First-principles data

rev-vdW-DF2 predicts that the reaction Rh(C2H4)2(acac)* + O* → Rh(CH3C(O)CHC(CH2)O)(C2H4)2* + OH* on Rh(111) (acac: acetylacetonate) (remark: this method puts whole depositions too far uphill) has a reaction energy (each species adsorbed separately) of -0.05 eV.
optB88-vdW//r2SCAN+rVV10 predicts that methoxo(methyl)bis(methylcyclopentadienyl)hafnium adsorbed on a full inhibitor layer of aniline (bound by aniline → C6H6N* + ½ H2; 2.0 per nm²) on pristine W(110) (simulation cell cross-section 1.48 nm²) (remark: not checked against measurements) has a molecular adsorption energy (negative if bound) of -1.19 eV.
optB88-vdW//r2SCAN+rVV10 gives the reaction APTES → Si(OEt)2(C3H8N)* + OEt* (with further changes of bonds; APTES = (3-aminopropyl)triethoxysilane) on amorphous HfO2 with 6.7 OH per nm² (1.19 nm² cell) (remark: not checked against measurements; one patch of a glass that a learned potential made; other bonds change too) a reaction energy (from the separated reactants to the adsorbed products) of -2.57 eV.
DFT-r2SCAN gives an In atom (with a share of the trapped electrons; neighbours O at 2.14, 2.17, 2.19, 2.21 and 2.24 Å; nearest metal Ga at 2.74 Å; 4.63 Å from the defect) at interstitial H (charge -1; as a hydroxyl; nearest metals Ga at 2.5 Å, Ga at 2.7 Å, In at 2.8 Å, Ga at 3.2 Å and Zn at 3.2 Å) in amorphous InGaZnO4 (remark: not checked against measurements; a learned potential made the glass; it may ionize in a larger cell; metals trap two of the electrons, and in HSE06 such forms are almost never as stable as charge +1; includes a lasting rearrangement of the glass; without the cell's charged background, about 0.2 eV higher per unit of positive charge; with the core hole its sign may differ) an initial-state In 1s binding-energy shift (relative to its element's mean in the defect-free film) of -0.02 eV and an initial-state In 1s binding-energy shift (relative to the same atom without the defect) of 0.30 eV.
HSE06 ΔSCF predicts that a Si atom (bonded to 4 O at 1.59 to 1.63 Å; 1.6 Å into the amorphous SiO2 from the interface) in a stack of SiO2 on Si(001) (remark: atoms' shifts narrowly missed their lab check; one small model of the interface; the frozen core made Si's shifts 12% too large in test molecules; includes this model's interface dipole) has a core-level Si 2p binding-energy shift (relative to the mean line inside the Si) of 3.70 eV.
RPBE//rev-vdW-DF2 gives RuO adsorbed on Zn-precovered Ru(0001) with 13.8 Zn atoms per nm² (cell cross-section 1.02 nm^2) (remark: the same calculation in rev-vdW-DF2 missed its lab check on clean surfaces) a formation energy (against Ru(s), H2O(g) and H2(g)) of 0.34 eV and a change in adsorption energy from the clean surface (positive if weaker) of -0.87 eV.
CCSD(T)//ωB97X-D3(BJ) gives gas-phase FeI(CO) fragmentation yielding FeI and CO (remark: not checked against measurements; a ground state's spin is unsure) a bond dissociation energy at 0 K of 1.70 eV.
HSE06-D3(BJ) on r2SCAN+rVV10 geometries gives a 5-layer stack of WSe2 in AbA BcB CbC BcB CaC stacking (registry given bottom first, anions in caps) (remark: not checked against measurements) an electrostatic potential step (vacuum above minus below) of -89.9 mV and an out-of-plane 2D polarization (positive upward) of -0.796 pC/m.
scalar-relativistic PBE0 gives a free pair of neutral nitrogen and strontium atoms (collision: head-on, energy: CM frame, electronic state: lowest found) (remark: not checked against measurements) a distance of closest approach (at 1 eV) of 1.557 Å, a distance of closest approach (at 3 eV) of 1.452 Å, a distance of closest approach (at 10 eV) of 1.263 Å, a distance of closest approach (at 30 eV) of 1.061 Å, a distance of closest approach (at 100 eV) of 0.836 Å and a distance of closest approach (at 300 eV) of 0.624 Å.
DFT-r2SCAN predicts that Hf interstitial (Hf_i) near the interface, m-HfO2(001) on a-SiO2 (1.1 Å deep in the amorphous SiO2 measured from interface #2, number of O bonds 5 for charge +4 e and 6 for charge -2 e) (remark: one site in one model; includes a wider rearrangement of the stack; the defect moves or rebonds away from this site; not converged with the cell's size; the same calculation in HSE06 missed its lab check) has a transition level above valence band of monoclinic HfO2 (+4/+2) of 2.43 eV.
rev-vdW-DF2 gives the band of the bend of OH bonded to Ge (the lower in wavenumber of 2 such; one mode per cell) at the reacting site after the step O-H* + HfCl4 → O-HfCl3* + HCl on (OH + H)/Ge(100)-(2×1) with one pair on every dimer and all pairs oriented alike along the row (supercell cross-section 1.3 nm²) (remark: the product may have lower forms) a harmonic wavenumber of 879 cm-1.
rev-vdW-DF2 with HSE06 band edges gives Ga on Si's site in GeSi3 [P-4m2] (an ordered alloy, on the 2g site with 2 Si + 2 Ge neighbours at a mean 2.38 Å, with the pure elements as reservoirs) (remark: not checked against measurements) a formation energy with Fermi level in mid gap of 0.37 eV and a most stable charge with Fermi level in mid gap of -1 e.